Calculated properties

Crystal, Space group, System, Functional, Signed HSE06+SOC energy gap of the underlying bands (negative = overlap) [eV]
LiGeTe2, "P-1, triclinic", "temperature: 600, bands: hse06, doping: 21", r2SCAN's bands fitted to HSE06's (with spin-orbit coupling), 1.04
Ag3PSe4, "Pmn21, orthorhombic", "temperature: 600, bands: hse06, doping: 21", r2SCAN's bands fitted to HSE06's (with spin-orbit coupling), 1.41